First-principles data

Calculations on a complex of a Ge vacancy and a B-for-Si substitution in zincblende Si$_{0.5}$Ge$_{0.5}$ (space group F$\bar{4}$3m) (ordered-alloy cell, N↑ − N↓ equivalent to 1 μB with defect charge 0 and 0 μB with defect charge -1) with DFT-HSE06 (remark: the same atoms are lower as another defect; the spin is unsure) yield a transition level above valence band (0/-1) of 0.44 eV and a transition level below conduction band (0/-1) of 0.66 eV. With r2SCAN+rVV10, we obtain for C on Te's site in free-standing monolayer GaTe (remark: such values missed their lab check) a transition level above valence band (-1/-2) of 2.48 eV, a transition level below conduction band (-1/-2) of -0.63 eV and a transition level relative to the vacuum level (-1/-2) of -3.06 eV. With DFT-HSE06, we obtain for a Re-for-Hf substitution in baddeleyite-type hafnium oxide (net spin moment: 2 μB for charge +1, 3 μB for charge 0) a transition level above valence band (+1/0) of 2.98 eV and a transition level below conduction band (+1/0) of 2.74 eV. Calculations on a B-for-Ti substitution in rutile titanium dioxide with r2SCAN with HSE06 band edges (remark: the host's gap is unsure; the carriers probably lie mostly on the host's atoms; this method missed its lab check) yield a transition level above valence band (+3/-1) of 0.76 eV and a transition level below conduction band (+3/-1) of 2.62 eV. When Si (Fd-3m) is measured, the defect level above the valence band is 0.26 eV (single crystal, for Ru, donor, interstitial, DLTS). Calculations on a Ru interstitial defect in diamond cubic silicon (ground-state configuration in each charge state) with DFT-r2SCAN (remark: the spin is unsure; one charge would lose its carrier to a band) yield a transition level above valence band (+1/0) of -0.05 eV, a pressure coefficient of the transition level's height above the valence band (+1/0) of 0 meV/GPa and a pressure coefficient of the transition level's depth below the conduction band (+1/0) of -17 meV/GPa. Calculations on a Si-on-N antisite defect in beta-silicon nitride (3-fold Si-coordinated N site, mean distance 1.73 Å, total magnetic moment 1 μB for q = 0 and 0 μB for q = -1, metastable configuration for q = -1) with DFT-HSE06 (remark: one charge is never the lowest (negative U)) yield a transition level above valence band (0/-1) of 4.15 eV and a transition level below conduction band (0/-1) of 1.62 eV. Calculations on a B-for-Si substitution in alpha-quartz silica (spin magnetic moments of 2 and 1 μB in charge states +1 and 0, respectively, metastable in charge state +1) with DFT-r2SCAN (remark: the same atoms are lower as another defect; one charge would lose its carrier to a band; this method missed its lab check) yield a transition level above valence band (+1/0) of -0.03 eV and a transition level below conduction band (+1/0) of 6.63 eV. With r2SCAN with HSE06 band edges, we obtain for a Fe-for-In substitution in wurtzite indium nitride (space group P6$_{3}$mc) (remark: an unsure finite-size correction; less sure for a partly filled d or f shell; this method missed its lab check) a transition level above valence band (+1/0) of 0.44 eV and a transition level below conduction band (+1/0) of 0.24 eV. Calculations on a Ni-for-Ta substitution in Ta$_{3}$N$_{5}$ (tantalum(V) nitride) (space group Cmcm) (occupying 8f with 6 N neighbours at an average 2.09 Å) with G0W0 from r2SCAN + r2SCAN relaxation energies (remark: less sure for a partly filled d or f shell; not converged with the cell's size; not checked against measurements) yield a transition level above valence band (-1/-2) of 1.13 eV. Calculations on a Pd-for-Zr substitution in tetragonal zirconia with r2SCAN with HSE06 band edges (remark: less sure for a partly filled d or f shell; the host's gap may be too narrow) yield a transition level above valence band (-2/-3) of 3.90 eV, a transition level below conduction band (-2/-3) of 1.81 eV, a transition level above valence band (-3/-4) of 4.25 eV and a transition level below conduction band (-3/-4) of 1.46 eV. Calculations on interstitial Li inside the layer in free-standing monolayer 2H-WSe2 with r2SCAN+rVV10 + spin-orbit coupling (remark: the same atoms are lower as another defect; such values missed their lab check) yield a transition level above valence band (0/-1) of 1.08 eV, a transition level below conduction band (0/-1) of 0.33 eV, a transition level relative to the vacuum level (0/-1) of -4.01 eV, a transition level above valence band (-1/-2) of 1.90 eV, a transition level below conduction band (-1/-2) of -0.49 eV and a transition level relative to the vacuum level (-1/-2) of -3.19 eV. With DFT-HSE06, we obtain for an Al vacancy in wurtzite aluminum nitride (space group P6$_{3}$mc) (net spin moment: 3 μB for charge 0, 2 μB for charge -1) a transition level above valence band (0/-1) of 2.00 eV and a transition level below conduction band (0/-1) of 3.59 eV.